Simulation summary

Compound  Case  Theory  Remark  Electric quadrupole coupling constant C_Q of the O-17 nucleus [MHz]  EFG asymmetry parameter η
a-InGaZnO4 model prepared by cooling at 270 K/ps  O atom (bonded to 1 In, 1 Ga and 2 Zn at 1.91 to 2.23 Å), defect-free, quenched sample 4  DFT-r2SCAN  such values missed their lab check; a learned potential made the glass  -1.75  0.87